{"compound": "otherwise clean GaAs(111)A-2×2", "system": "reaction PH3(g) + Cl* → PH2* + HCl(g) (exchange with a surface group; the molecule's H atom bonds to the surface group's Cl atom, and the rest of the molecule stays on the surface) at a surface Ga atom, neighbouring As capped by H, 1.66 nm² simulation cell", "method": "HSE06-D3(BJ)//r2SCAN+rVV10", "remark": "not checked against measurements; the saddle may be that of another motion", "energy barrier measured from the adsorbed state [eV]": 1.65, "transition-state energy relative to the separated reactants [eV]": 0.83, "reverse activation energy from the adsorbed products [eV]": 0.15, "overall barrier height, largest energy difference between any state and a later, higher one, counting desorption [eV]": 1.96}
{"compound": "α-SiO₂ (cristobalite) (101) functionalized with 4.9 OCH₃ groups per nm²", "system": "etch step (*O)3Si(OCH3) + HCl(g) → (*O)3SiCl + CH3OH(g) (HCl replacing OCH3), simulation cell of 1.63 nm²", "method": "r2SCAN+rVV10", "ZPE(TS) − ZPE(adsorbed reactant) [eV]": 0.10, "ΔE_ZPE of the transition state vs. separated reactants [eV]": 0.15, "zero-point contribution to the adsorption energy of the reactant [eV]": 0.06, "zero-point vibrational energy (ZPVE) correction to the reaction energy, with reactants and products at infinite separation [eV]": 0.08}
{"compound": "a-Ta₂O₅ (4.7 OH/nm²)", "system": "reaction O-H* + Hf(NEtMe)4 → O-Hf(NEtMe)3* + HNEtMe (first ligand exchange), in-plane supercell area of 1.27 nm²", "method": "HSE06-D3(BJ)//r2SCAN+rVV10", "remark": "not checked against measurements; one patch of a glass that a learned potential made", "net energy change from isolated reactants to isolated products [eV]": -2.52, "reaction energy from separated reactants to separated products at the most favorable site found [eV]": -2.48, "ΔE (separated reactants → adsorbed products, before desorption) [eV]": -3.28, "E_des of the gas-phase product [eV]": 0.76}
{"compound": "bare GaN(101̄0) following chlorine adsorption, 12.2 × 10¹⁴ cm⁻² Cl added", "system": "reaction Cl(g) → Cl(surface), surface area of 0.99 nm² per cell", "method": "r2SCAN+rVV10", "remark": "not checked against measurements; a rebuilt layer, which a real surface needn't reach", "cumulative average reaction energy up to this coverage, starting from zero [eV]": -2.80}
{"compound": "gas-phase ligand-exchange reaction PtHCl(CO)₂ + SiH₄ → PtH₂(CO)₂ + SiH₃Cl", "method": "CCSD(T)//ωB97X-D3(BJ)", "remark": "not checked against measurements", "Δ_rH(298 K) [kJ mol⁻¹]": -40.0}
{"compound": "zinc blende boron nitride", "system": "vanadium on the B site, defect charge of +2", "method": "r2SCAN", "remark": "such values missed their lab check, which had only other elements", "mean initial-state B 1s binding energy shift of 11 atoms at 2.6 Å from the defect centre, relative to the pristine crystal [eV]": 1.59}
{"compound": "a Ge dangling bond (backed by three Ge) near the interface of SiO2 on Ge(001)", "system": "1.1 Å into the Ge from interface 2, total charge 0, reaction: Ge• + HF → Ge-F + H", "method": "r2SCAN + transition-state theory with a kT/h prefactor", "remark": "one path at one site in one model; a route with other bond changes is lower; not checked against measurements", "log10 of the zero-point-energy-corrected forward reaction frequency in Hz (s⁻¹) at 125 °C": -11.2, "log10 of the zero-point-energy-corrected forward reaction frequency in Hz (s⁻¹) at 400 °C": -1.1, "log10 of the backward rate constant in s⁻¹, including ZPE correction, at 125 °C": 8.5, "log10 of the backward rate constant in s⁻¹, including ZPE correction, at 400 °C": 10.6}
{"compound": "HfZrO4", "space_group": "Pc", "system": "Al on Hf's site next to F on O's site, polar orthorhombic phase, Hf and Zr in alternate (001) planes, charge +1, spin 1/2, on the O site with 2 Hf and 1 Zr at a mean 2.11 Å, about C1 symmetry, nucleus: Hf with 7 O at 2.01 to 2.46 Å, 2.46 Å from the atom with the most spin", "method": "DD-PBE0 on HSE06 geometries", "remark": "a lower, rearranged state exists; the isotropic part lacks core polarization", "A_iso(¹⁷⁷Hf) [MHz]": -8.45, "¹⁷⁷Hf anisotropic hyperfine parameter b (A∥ = a + 2b) [MHz]": -0.60}
{"compound": "cubic BAs", "space_group": "F-43m", "system": "Er on B's site", "method": "HSE06", "lowest stable net charge [e]": 0.00}
{"compound": "polar o-phase (Pca21) Hf₀.₅Zr₀.₅O₂(001) with RuAl(110) top and bottom contacts shorted together", "system": "8 cation planes thick, ordered alloy, CsCl-type RuAl strained to fit the film, abrupt single-domain model, polarization counted from cubic fluorite, with 1/2 O added and 1/2 H added for each outermost cation at its top interface, polarized toward the top interface", "method": "r2SCAN+rVV10", "remark": "not checked against measurements", "shift in the top-electrode electron injection barrier, referenced to the stoichiometric interface [eV]": 0.16}
{"compound": "palladium silicide", "space_group": "P6̄2m, no. 189", "system": "solute Ca atoms, Δμ_i ≤ 0 and vacancy E_f ≥ 0 as the only bounds on the rich limits, no limits from other compounds", "method": "RPBE on r2SCAN geometries", "remark": "the same calculation in r2SCAN missed its lab check; this route is in doubt", "equilibrium activation energy Q for diffusion via Pd vacancies in the Pd-rich limit, measured from its lowest-energy site [eV]": 3.39, "equilibrium activation energy for diffusion by the Pd vacancy mechanism, relative to its most stable site (Si-rich limit) [eV]": 1.16}
{"compound": "amorphous 2:3:1 indium-gallium-zinc oxide", "system": "O atom (bonded to 1 In, 1 Ga and 1 Zn; 2.92 Å from the defect) at interstitial H (charge -1; as H on metal; nearest metals Zn at 1.7 Å, Zn at 2.0 Å, In at 2.4 Å, In at 2.8 Å and Ga at 3.6 Å)", "method": "HSE06 on r2SCAN geometries", "remark": "such values missed their lab check; a learned potential made the glass; usually not the lowest form at this charge; includes a lasting rearrangement of the glass", "¹⁷O C_Q [MHz]": 4.85}